Calculated properties

r²SCAN gives B-niobium pentoxide in C2/c a mean Bader charge (Nb) of 2.88 e and a mean Bader charge (O) of -1.15 e.
r²SCAN gives Li3Mn2TiSe6 in C2/m a mean Bader charge (Li) of 0.90 e, a mean Bader charge (Mn) of 1.21 e, a mean Bader charge (Ti) of 1.78 e and a mean Bader charge (Se) of -1.15 e.
r2SCAN+U gives BiCu2RuO6 in C2/c a mean Bader charge (Bi) of 1.86 e, a mean Bader charge (Cu) of 1.19 e, a mean Bader charge (Ru) of 2.16 e and a mean Bader charge (O) of -1.07 e.
r²SCAN gives FeCo15Ni4 in P4/mmm a mean Bader charge (Fe) of 0.27 e, a mean Bader charge (Co) of 0.04 e and a mean Bader charge (Ni) of -0.23 e.
r²SCAN predicts that Pt4Ag3 in Cm has a mean Bader charge (Pt) of -0.18 e and a mean Bader charge (Ag) of 0.24 e.
r2SCAN+rVV10 predicts that C7H5FO2 (fluorobenzoic acid) in P2_1/c has a mean Bader charge (C) of 0.30 e, a mean Bader charge (H) of 0.21 e, a mean Bader charge (O) of -1.24 e and a mean Bader charge (F) of -0.69 e.
r²SCAN gives Zr4GaC2S in P-6m2 a mean Bader charge (Zr) of 1.73 e, a mean Bader charge (Ga) of -1.10 e, a mean Bader charge (C) of -2.21 e and a mean Bader charge (S) of -1.40 e.
r2SCAN+U gives FrPu2Cl7 in Cmmm a mean Bader charge (Fr) of 0.92 e, a mean Bader charge (Pu) of 2.10 e and a mean Bader charge (Cl) of -0.73 e.
r²SCAN predicts that Mn4Pd5Au in C2/m has a mean Bader charge (Mn) of 0.86 e, a mean Bader charge (Pd) of -0.55 e and a mean Bader charge (Au) of -0.70 e.
r2SCAN+rVV10 gives RbTaH2Cl8 in P-1 a mean Bader charge (Rb) of 0.90 e, a mean Bader charge (Ta) of 2.63 e, a mean Bader charge (H) of 0.37 e and a mean Bader charge (Cl) of -0.53 e.
r²SCAN gives Sc11Cu4In9 in Cmmm a mean Bader charge (Sc) of 1.41 e, a mean Bader charge (Cu) of -1.38 e and a mean Bader charge (In) of -1.11 e.
r2SCAN+U gives Rb2CrCl5·H2O in Pnma a mean Bader charge (Rb) of 0.88 e, a mean Bader charge (Cr) of 1.72 e, a mean Bader charge (O) of -1.23 e, a mean Bader charge (H) of 0.63 e and a mean Bader charge (Cl) of -0.70 e.
r²SCAN predicts that Y2IrCu in P2_1/m has a mean Bader charge (Y) of 1.62 e, a mean Bader charge (Ir) of -2.24 e and a mean Bader charge (Cu) of -0.99 e.
r²SCAN predicts that V4CoPt5 in Pmmm has a mean Bader charge (V) of 1.16 e, a mean Bader charge (Co) of 0.40 e and a mean Bader charge (Pt) of -1.01 e.
r2SCAN+rVV10 predicts that NaAg2SbS4 in I-42m has a mean Bader charge (Na) of 0.87 e, a mean Bader charge (Ag) of 0.43 e, a mean Bader charge (Sb) of 1.65 e and a mean Bader charge (S) of -0.84 e.
r²SCAN predicts that TaV5C3 in C2/m has a mean Bader charge (Ta) of 1.05 e, a mean Bader charge (V) of 1.03 e and a mean Bader charge (C) of -2.07 e.
r²SCAN predicts that Sc4FeIn in C2/c has a mean Bader charge (Sc) of 1.21 e, a mean Bader charge (Fe) of -2.43 e and a mean Bader charge (In) of -2.40 e.
r²SCAN gives Sc3V2Si3 in P63/mcm a mean Bader charge (Sc) of 1.37 e, a mean Bader charge (V) of 0.75 e and a mean Bader charge (Si) of -1.75 e.
r²SCAN predicts that Na2Au2SeS in Amm2 has a mean Bader charge (Na) of 0.87 e, a mean Bader charge (Au) of -0.15 e, a mean Bader charge (Se) of -0.67 e and a mean Bader charge (S) of -0.76 e.
r2SCAN+U predicts that MgFe2O4 (magnesium ferrite) in Cmcm has a mean Bader charge (Mg) of 1.77 e, a mean Bader charge (Fe) of 1.89 e and a mean Bader charge (O) of -1.39 e.
r²SCAN predicts that Pd4CuAg4 in I4/mmm has a mean Bader charge (Pd) of -0.14 e, a mean Bader charge (Cu) of 0.23 e and a mean Bader charge (Ag) of 0.09 e.
r²SCAN gives Ba8MgAu4 in C2/m a mean Bader charge (Ba) of 0.94 e, a mean Bader charge (Mg) of -1.39 e and a mean Bader charge (Au) of -1.53 e.
r²SCAN gives Sr3In3Al2 in Cmcm a mean Bader charge (Sr) of 1.31 e, a mean Bader charge (In) of -1.20 e and a mean Bader charge (Al) of -0.17 e.
r2SCAN+rVV10 gives LaAg(IO3)4 in Cc a mean Bader charge (Ag) of 0.75 e, a mean Bader charge (La) of 2.31 e, a mean Bader charge (I) of 2.70 e and a mean Bader charge (O) of -1.16 e.